* Ta2CaN4 [#12]: DFT-HSE06 calculated least direct gap 2.30 eV
* TaTiYO6 [#149]: r2SCANh calculated least direct gap 4.85 eV, calculated band gap with spin-orbit coupling 4.78 eV, density 6.18 g/cm³, energy above competing phases 34 meV/atom
* MgK4P14 [#1]: DFT-HSE06 calculated least direct gap 3.11 eV
* CdBe3Te4 [Pmn21]: DFT-HSE06 calculated least direct gap 2.72 eV, density 5.38 g/cm³
* Ge5Te4Se [#160]: DFT-HSE06 calculated least direct gap 0.95 eV
* Heusler Ru2TaGa [Fm-3m]: DFT-HSE06 calculated least direct gap 0.76 eV
* Lu2IBr5 [#95]: DFT-HSE06 calculated least direct gap 4.41 eV
* Ga2As2HBr [#160]: DFT-HSE06 calculated least direct gap 1.85 eV, calculated band gap with spin-orbit coupling 1.72 eV